DFT results

4H-SiC [P63mc], O interstitial paired with Cl at the C position, ground-state structure at each charge state q by DD-r2SCAN (remark: not checked against measurements) -> relaxation volume in charge state +3 with the Fermi level at the valence band maximum 20.2 Å3, relaxation volume of the defect with charge +3, electron chemical potential at the CBM 21.6 Å3, gradient of formation energy against tensile biaxial strain, (001) plane, charge +3, p-type limit (E_F at VBM) -736 meV/%, lowest slope of formation energy vs. tensile strain among defect orientations, uniaxial stress along [100], charge +3, Fermi level at the valence band maximum -355 meV/%, formation energy change per unit tensile strain under [100] uniaxial stress, highest value over orientations, q = +3, E_F at the valence band maximum -189 meV/%
α-quartz SiO2 [P3221], B on Si's site next to F on O's site, in its lowest form at each charge by r²SCAN (remark: not checked against measurements) -> relaxation volume in charge state 0 -6.1 Å3, dE_f/dε for biaxial strain in the (001) plane, tension positive, q = 0 31 meV/%, strain sensitivity of the defect formation energy under [100] uniaxial tensile stress, signed minimum over orientations (q = 0) 0 meV/%, highest slope of formation energy vs. tensile strain among defect orientations, uniaxial stress along [100], charge 0 38 meV/%
ferroelectric orthorhombic HfO2, Sr at the Hf position, ground-state structure at each charge state q by DD-r2SCAN (remark: not checked against measurements) -> relaxation volume in charge state 0 14.3 Å3, dE_f/dε for biaxial strain in the (001) plane, tension positive, q = 0 -210 meV/%, strain derivative of the defect formation energy under uniaxial tension along [100], charge state 0 -85 meV/%
zinc-blende GaP [F-43m], interstitial Mg, in the lowest form on its migration path by r²SCAN (remark: not checked against measurements) -> relaxation volume in charge state +2 with the Fermi level at the valence band maximum 20.0 Å3, relaxation volume of the defect with charge +2, electron chemical potential at the CBM 13.9 Å3
Co [Fm-3m], Zn on Co's site by RPBE (remark: this method missed its lab check) -> V_rel 2.4 Å3, formation energy sensitivity to equibiaxial tensile strain in the (111) plane, ∂E_form/∂ε -42 meV/%, dE_f/dε (uniaxial stress ∥ [100], tensile ε > 0) -8 meV/%
Al3Y [P63/mmc], Y on Al's site by r²SCAN -> relaxation volume V_rel calculated with a supercell of 288 lattice sites 14.1 Å3, d_min(defect–Al) 2.97 angstrom, Y defect-atom offset from the site center, Δr 0.42 angstrom, Bader charge on the Y point-defect atom 1.13 e
monoclinic ZrO2 [P21/c], Cl on O's site next to a vacancy of O, in the lowest form on its migration path by GGA-PBEsol (remark: a rival form or path lies close; not checked against measurements) -> relaxation volume in charge state +3 with the Fermi level at the valence band maximum 7.1 Å3, relaxation volume of the defect with charge +3, electron chemical potential at the CBM 10.0 Å3
HfSiO4 [I41/amd], oxygen–hafnium divacancy, ground-state structure at each charge state q by DD-r2SCAN (remark: not checked against measurements) -> relaxation volume in charge state -3 with the Fermi level at the valence band maximum 8.1 Å3, relaxation volume of the defect with charge -3, electron chemical potential at the CBM -3.5 Å3
C [Fd-3m], substitutional As paired with substitutional Al, ground-state structure at each charge state q by DD-r2SCAN (remark: the pair may not be bound) -> relaxation volume in charge state 0 20.1 Å3, dE_f/dε for biaxial strain in the (001) plane, tension positive, q = 0 -1050 meV/%, strain sensitivity of the defect formation energy under [110] uniaxial tensile stress, signed minimum over orientations (q = 0) -582 meV/%, highest slope of formation energy vs. tensile strain among defect orientations, uniaxial stress along [110], charge 0 -457 meV/%
InGaZnO4 [P2/m], Zn antisite on the Ga site paired with a Zn antisite on the Ga site, no cation disorder, lowest-energy defect geometry at each charge by HSE06 (remark: not checked against measurements) -> relaxation volume in charge state +1 with the Fermi level at the valence band maximum 11.0 Å3, relaxation volume of the defect with charge +1, electron chemical potential at the CBM 14.7 Å3
β-Si3N4, vacant Si site, ground-state structure at each charge state q by DD-r2SCAN (remark: not checked against measurements) -> relaxation volume in charge state 0 -1.5 Å3
zinc-blende SiGe [F-43m], interstitial Pt, an ordered alloy, in the lowest form on its migration path by r²SCAN (remark: not checked against measurements) -> relaxation volume in charge state 0 15.7 Å3
Al3Zr [I4/mmm], F substituting for Al in an off-center position, Al(4d) site in the D0_23 phase by r²SCAN -> relaxation volume V_rel calculated with a supercell of 200 lattice sites 5.2 Å3, d_min(defect–Al) 1.80 angstrom, F defect-atom offset from the site center, Δr 1.29 angstrom, Bader charge on the F point-defect atom -0.98 e
fcc Al, substitutional In by r²SCAN (remark: the same calculation in PBEsol missed its lab check) -> V_rel 9.7 Å3, formation energy sensitivity to equibiaxial tensile strain in the (111) plane, ∂E_form/∂ε -66 meV/%, dE_f/dε (uniaxial stress ∥ [100], tensile ε > 0) -19 meV/%
delta-TiN, Sn at the Ti position by r²SCAN (remark: not checked against measurements) -> V_rel 6.8 Å3, formation energy sensitivity to equibiaxial tensile strain in the (001) plane, ∂E_form/∂ε -196 meV/%, dE_f/dε (uniaxial stress ∥ [100], tensile ε > 0) -80 meV/%
MgO [Fm-3m], F at the O position paired with F at the O position, ground-state structure at each charge state q by r²SCAN (remark: the pair may not be bound; not checked against measurements) -> relaxation volume in charge state +2 with the Fermi level at the valence band maximum 5.8 Å3, relaxation volume of the defect with charge +2, electron chemical potential at the CBM 25.4 Å3, biaxial strain coefficient of the defect formation energy ((001) plane, tensile positive), lowest value over all orientations, charge state +2, Fermi energy at the valence-band edge -90 meV/%, upper bound over defect orientations of the formation energy change per unit tensile biaxial strain in the (001) plane, charge +2, Fermi level at VBM -79 meV/%, lowest slope of formation energy vs. tensile strain among defect orientations, uniaxial stress along [110], charge +2, Fermi level at the valence band maximum -45 meV/%, formation energy change per unit tensile strain under [110] uniaxial stress, highest value over orientations, q = +2, E_F at the valence band maximum -38 meV/%
sinoite (Si2N2O), Al at the Si position, ground-state structure at each charge state q by DD-r2SCAN (remark: not checked against measurements) -> relaxation volume in charge state -1 with the Fermi level at the valence band maximum 8.6 Å3, relaxation volume of the defect with charge -1, electron chemical potential at the CBM -1.6 Å3, gradient of formation energy against tensile biaxial strain, (001) plane, charge -1, p-type limit (E_F at VBM) -142 meV/%, strain derivative of the defect formation energy under uniaxial tension along [100], charge state -1, Fermi level at the VBM -73 meV/%
c-Si, Ta interstitial, ground-state structure at each charge state q by DD-r2SCAN -> relaxation volume in charge state 0 6.5 Å3, dE_f/dε for biaxial strain in the (001) plane, tension positive, q = 0 -51 meV/%, strain sensitivity of the defect formation energy under [110] uniaxial tensile stress, signed minimum over orientations (q = 0) -29 meV/%, highest slope of formation energy vs. tensile strain among defect orientations, uniaxial stress along [110], charge 0 -19 meV/%
wurtzite AlN [P63mc], Ti on Al's site next to interstitial H, in its lowest form at each charge by HSE06 (remark: the pair may not be bound; not checked against measurements) -> relaxation volume in charge state +2 with the Fermi level at the valence band maximum 5.8 Å3, relaxation volume of the defect with charge +2, electron chemical potential at the CBM 19.8 Å3, gradient of formation energy against tensile biaxial strain, (001) plane, charge +2, p-type limit (E_F at VBM) 72 meV/%, lowest slope of formation energy vs. tensile strain among defect orientations, uniaxial stress along [100], charge +2, Fermi level at the valence band maximum -3 meV/%, formation energy change per unit tensile strain under [100] uniaxial stress, highest value over orientations, q = +2, E_F at the valence band maximum 44 meV/%
Fe [Im-3m], C–vacancy complex, ferromagnetic phase, 5 Fe in the first coordination shell of C by RPBE (remark: rough, from a coarse k-mesh) -> V_rel 1.9 Å3
Au [Fm-3m], substitutional Sb by r²SCAN -> relaxation volume V_rel calculated with a supercell of 216 lattice sites 7.5 Å3, d_min(defect–Au) 2.97 angstrom, Bader charge on the Sb point-defect atom 0.67 e
Cu2O [Pn-3m], H interstitial paired with N at the O position, ground-state structure at each charge state q by r²SCAN (remark: not checked against measurements) -> relaxation volume in charge state 0 0.2 Å3, lowest (most negative or least positive) strain derivative of the formation energy among defect orientations, (001) biaxial tension, q = 0 -19 meV/%, maximum dE_f/dε over defect orientations for biaxial tensile strain in the (001) plane, charge state 0 9 meV/%, strain sensitivity of the defect formation energy under [110] uniaxial tensile stress, signed minimum over orientations (q = 0) -17 meV/%, highest slope of formation energy vs. tensile strain among defect orientations, uniaxial stress along [110], charge 0 10 meV/%
corundum (Al2O3), vacant O site paired with S at the O position, in the energetically most favorable arrangement on its migration route by r²SCAN (remark: a rival form or path lies close; not checked against measurements) -> relaxation volume in charge state +2 with the Fermi level at the valence band maximum 16.3 Å3, relaxation volume of the defect with charge +2, electron chemical potential at the CBM 32.2 Å3
Al3Ir [P63/mmc], Ir vacancy by r²SCAN (remark: the crystal distorts easily, so it may depend on the cell) -> relaxation volume V_rel calculated with a supercell of 144 lattice sites -7.6 Å3
Mo3Al [Pm-3n], Mo antisite on the Al site by r²SCAN -> relaxation volume V_rel calculated with a supercell of 216 lattice sites 3.9 Å3, d_min(defect–Mo) 2.78 angstrom, Bader charge on the Mo point-defect atom -0.05 e
B1 TiC, Zn at the Ti position by RPBE (remark: not checked against measurements) -> V_rel 2.3 Å3, formation energy sensitivity to equibiaxial tensile strain in the (001) plane, ∂E_form/∂ε -51 meV/%, dE_f/dε (uniaxial stress ∥ [100], tensile ε > 0) -21 meV/%
wurtzite GaN [P63mc], Zr interstitial, in the energetically most favorable arrangement on its migration route by HSE06 (remark: a rival form or path lies close; not checked against measurements) -> relaxation volume in charge state +2 with the Fermi level at the valence band maximum 24.9 Å3, relaxation volume of the defect with charge +2, electron chemical potential at the CBM 37.1 Å3
rhombohedral LaAlO3, H interstitial paired with a vacant La site, ground-state structure at each charge state q by HSE06 (remark: rough, as the host's stress is far from linear; not checked against measurements) -> relaxation volume in charge state -2 with the Fermi level at the valence band maximum 0.6 Å3, relaxation volume of the defect with charge -2, electron chemical potential at the CBM 3.6 Å3, gradient of formation energy against tensile biaxial strain, (001) plane, charge -2, p-type limit (E_F at VBM) 69 meV/%, lowest slope of formation energy vs. tensile strain among defect orientations, uniaxial stress along [100], charge -2, Fermi level at the valence band maximum -55 meV/%, formation energy change per unit tensile strain under [100] uniaxial stress, highest value over orientations, q = -2, E_F at the valence band maximum 51 meV/%
theta-CuAl2 [I4/mcm], vanadium (V, which isn't a vacancy) on Cu's site by RPBE (remark: not checked against measurements) -> V_rel 5.4 Å3, solute local moment 0.8 μ_B, ΔM_tot (defective minus pristine cell) 1.0 μ_B, formation energy sensitivity to equibiaxial tensile strain in the (001) plane, ∂E_form/∂ε -65 meV/%, dE_f/dε (uniaxial stress ∥ [100], tensile ε > 0) -21 meV/%
ordered Hf0.5Zr0.5O2 [Pc], S at the O position, ordered alloy, lowest-energy configuration for each charge state by DD-r2SCAN (remark: not checked against measurements) -> relaxation volume in charge state -1 with the Fermi level at the valence band maximum 12.0 Å3, relaxation volume of the defect with charge -1, electron chemical potential at the CBM 9.8 Å3
hexagonal La2O3 [P-3m1], Ge on La's site next to a vacancy of La, in its lowest form at each charge by DD-r2SCAN (remark: not checked against measurements) -> relaxation volume in charge state -2 with the Fermi level at the valence band maximum -1.7 Å3, relaxation volume of the defect with charge -2, electron chemical potential at the CBM -2.6 Å3, gradient of formation energy against tensile biaxial strain, (001) plane, charge -2, p-type limit (E_F at VBM) 151 meV/%, lowest slope of formation energy vs. tensile strain among defect orientations, uniaxial stress along [100], charge -2, Fermi level at the valence band maximum 14 meV/%, formation energy change per unit tensile strain under [100] uniaxial stress, highest value over orientations, q = -2, E_F at the valence band maximum 37 meV/%
Nb2N [P-31m], H interstitial, additional low-energy H_i geometry, neighbours Nb ×6 and N ×2, nearest pristine-lattice Nb site at 2.17 Å by r²SCAN (remark: rough, from a coarse k-mesh) -> V_rel 0.8 Å3